| Formula | Case | Theory | Mean qB(La) [e] | Mean qB(Hf) [e] | Mean qB(Ta) [e] | Mean qB(O) [e] |
|---|---|---|---|---|---|---|
| polar orthorhombic (Pca21) HfO2 with La on 6.25% of the cation sites and Ta on 6.25% of the cation sites | clamped to the polar phase's (001) plane at 0% biaxial strain, in its own lowest orientation, one quasi-random Hf28La2Ta2O64 cell | r²SCAN+rVV10 | 2.15 | 2.73 | 3.03 | -1.36 |